Simulation summary

r2SCAN meta-GGA gives an In atom (bonded to 5 O; 2.52 Å from the defect) at an O vacancy holding one H (charge +1; as H on metal; the missing O was bonded to 1 In and 2 Zn; nearest metals Zn at 1.5 Å, Zn at 1.6 Å, In at 2.5 Å, Ga at 2.9 Å and Zn at 3.4 Å) in InGaZnO4 (amorphous, low density, 5.53 g/cm³) (remark: not checked against measurements; a learned potential made the glass; without the cell's charged background, about 0.2 eV higher per unit of positive charge; with the core hole its sign may differ) an In 1s BE shift (initial state only) vs. mean In BE of the defect-free film of 0.10 eV and an initial-state ΔBE(In 1s) vs. the same atom without the defect of 0.32 eV.